First-principles data

HSE06 run on HfO2 with the monoclinic P21/c structure and dual cation substitution by Y (6.25%) and Nb (6.25%), stress-free, one quasi-random Hf28Y2Nb2O64 cell (remark: not checked against measurements) finished: calculated band-gap energy (counting any defect levels) = 4.62 eV
one-shot HSE06 on r2SCAN+rVV10 orbitals and geometries run on a free-standing (111) film of 5 cation layers cut from cubic P-43m ZrO2, bare, held to its symmetry (remark: not checked against measurements; keeps its phase only while its symmetry is held; the k-mesh can miss a band edge) finished: higher of the two faces' vacuum levels minus the valence band edge energy = 7.79 eV, ionisation energy I measured to the lower of the slab's two vacuum levels = 7.72 eV, electron affinity of the surface with the higher vacuum level = 2.42 eV, E_vac − E_CBM on the side where the vacuum level is lower = 2.34 eV, calculated band-gap energy (counting any surface states) = 5.37 eV